Computed values

the gas-phase dissociation RuI(CO) → RuI + CO by CCSD(T)//ωB97X-D3(BJ) (remark: not checked against measurements; a ground state's spin is unsure) => BDE(0 K) 1.87 eV
gas-phase dissociation HfCp(NH2) → Hf(NH2) + Cp by PBE0-D3(BJ)//ωB97X-D3(BJ) (remark: not checked against measurements) => BDE(0 K) 4.31 eV
reaction WF₃(g) → WF₂(g) + F(g) by ωB97M-V//ωB97X-D3(BJ) (remark: not checked against measurements; a ground state's spin is unsure) => BDE(0 K) 5.11 eV
reaction GaF₂Br(g) → GaF₂(g) + Br(g) by B2GP-PLYP-D3(BJ)//ωB97X-D3(BJ) (remark: not checked against measurements) => BDE(0 K) 3.56 eV
gas-phase dissociation Zr(NH2)2(NMe2)2 → Zr(NH2)2(NMe2) + NMe2 by B2GP-PLYP-D3(BJ)//ωB97X-D3(BJ) (remark: not checked against measurements) => BDE(0 K) 3.82 eV
reaction CH₃F(g) → CH₂F(g) + H(g) by CCSD(T)//ωB97X-D3(BJ) (remark: not checked against measurements) => BDE(0 K) 4.29 eV
reaction TaCl₄(NSi₂H₆)(g) → TaCl₃(NSi₂H₆)(g) + Cl(g) by r2SCAN-D4//ωB97X-D3(BJ) (remark: not checked against measurements) => BDE(0 K) 3.99 eV
gas-phase dissociation RhH(chd) → RhH + chd, chd: 1,3-cyclohexadiene by PBE0-D3(BJ)//ωB97X-D3(BJ) (remark: not checked against measurements) => BDE(0 K) 2.06 eV
the gas-phase dissociation InMe2Et → InMeEt + CH3 by PBE0-D3(BJ)//ωB97X-D3(BJ) (remark: not checked against measurements) => BDE(0 K) 2.58 eV
the gas-phase dissociation GeHMe → GeMe + H by ωB97M-V//ωB97X-D3(BJ) (remark: not checked against measurements) => BDE(0 K) 2.88 eV
reaction POBr₂(g) → POBr(g) + Br(g) by ωB97M-V//ωB97X-D3(BJ) (remark: not checked against measurements) => BDE(0 K) 0.94 eV
gas-phase SiF₂(OSiH₃) fragmentation yielding SiF₂ and SiH₃O by B2GP-PLYP-D3(BJ)//ωB97X-D3(BJ) (remark: not checked against measurements) => BDE(0 K) 3.75 eV
reaction CoOF(g) → CoF(g) + O(g) by ωB97M-V//ωB97X-D3(BJ) (remark: not checked against measurements; unsure, as CCSD(T) disagrees; a ground state's spin is unsure; spin-contaminated) => BDE(0 K) 4.11 eV
gas-phase dissociation Rh(EtCp)(C2H4)2 → Rh(C2H4)2 + EtCp by B2GP-PLYP-D3(BJ)//ωB97X-D3(BJ) (remark: not checked against measurements) => BDE(0 K) 3.87 eV
gas-phase dissociation Co(CO)2(NO)(NCMe) → Co(CO)(NO)(NCMe) + CO, NCMe: acetonitrile by B2GP-PLYP-D3(BJ)//ωB97X-D3(BJ) (remark: not checked against measurements) => BDE(0 K) 1.31 eV
reaction ReOF(g) → ReO(g) + F(g) by B2GP-PLYP-D3(BJ)//ωB97X-D3(BJ) (remark: not checked against measurements; a ground state's spin is unsure; lacks the spin-orbit correction) => BDE(0 K) 5.90 eV
reaction C₆F₁₂O(g) → CF₃CF₂C(O)C(CF₃)₂(g) + F(g), parent molecule: perfluoro(2-methyl-3-pentanone) by r2SCAN-D4//ωB97X-D3(BJ) (remark: not checked against measurements) => BDE(0 K) 4.21 eV
gas-phase dissociation SnCl2(NEtMe) → SnCl(NEtMe) + Cl by PBE0-D3(BJ)//ωB97X-D3(BJ) (remark: not checked against measurements) => BDE(0 K) 2.32 eV
the gas-phase dissociation SiMe2(OSiMe3)2 → CH3Si(O)(CH3)OSi(CH3)3 + SiMe3, parent molecule: octamethyltrisiloxane by ωB97M-V//ωB97X-D3(BJ) (remark: not checked against measurements) => BDE(0 K) 5.97 eV
gas-phase dissociation SnCl3(OEt) → SnCl3 + OEt by r2SCAN-D4//ωB97X-D3(BJ) (remark: not checked against measurements; a structure keeps a stray imaginary mode) => BDE(0 K) 2.80 eV
gas-phase dissociation CH2NHMe → NHMe + CH2, parent molecule: methylaminomethyl radical by B2GP-PLYP-D3(BJ)//ωB97X-D3(BJ) (remark: not checked against measurements) => BDE(0 K) 4.20 eV
the gas-phase dissociation Mo(allyl) → Mo + allyl by B2GP-PLYP-D3(BJ)//ωB97X-D3(BJ) (remark: not checked against measurements) => BDE(0 K) 2.01 eV
reaction ZnBrI(g) → ZnI(g) + Br(g) by CCSD(T)//ωB97X-D3(BJ) (remark: not checked against measurements) => BDE(0 K) 3.86 eV
the gas-phase dissociation Se(NMe2)(OH) → Se(NMe2) + OH by r2SCAN-D4//ωB97X-D3(BJ) (remark: not checked against measurements) => BDE(0 K) 2.46 eV
gas-phase W(NH₂)₂ fragmentation yielding W(NH₂) and NH₂ by PBE0-D3(BJ)//ωB97X-D3(BJ) (remark: not checked against measurements; a ground state's spin is unsure) => BDE(0 K) 4.13 eV
gas-phase Hf(SiH₃)Cl₃ fragmentation yielding HfCl₃ and SiH₃ by PBE0-D3(BJ)//ωB97X-D3(BJ) (remark: not checked against measurements) => BDE(0 K) 2.61 eV
gas-phase dissociation Si(NEt2)(OMe)2 → Si(OMe)2 + NEt2 by B2GP-PLYP-D3(BJ)//ωB97X-D3(BJ) (remark: not checked against measurements) => BDE(0 K) 1.94 eV
gas-phase dissociation SiMe2(OtBu) → SiMe2 + OtBu by B2GP-PLYP-D3(BJ)//ωB97X-D3(BJ) (remark: not checked against measurements) => BDE(0 K) 3.91 eV
reaction GaOBr(g) → GaBr(g) + O(g) by B2GP-PLYP-D3(BJ)//ωB97X-D3(BJ) (remark: not checked against measurements) => BDE(0 K) 3.20 eV
reaction MoF₃Cl(g) → MoF₃(g) + Cl(g) by B2GP-PLYP-D3(BJ)//ωB97X-D3(BJ) (remark: not checked against measurements) => BDE(0 K) 3.30 eV
gas-phase dissociation Mg(EtCp)2 → Mg(EtCp) + EtCp by B2GP-PLYP-D3(BJ)//ωB97X-D3(BJ) (remark: not checked against measurements) => BDE(0 K) 3.45 eV
reaction CrF₃(g) → CrF₂(g) + F(g) by CCSD(T)//ωB97X-D3(BJ) (remark: not checked against measurements) => BDE(0 K) 4.70 eV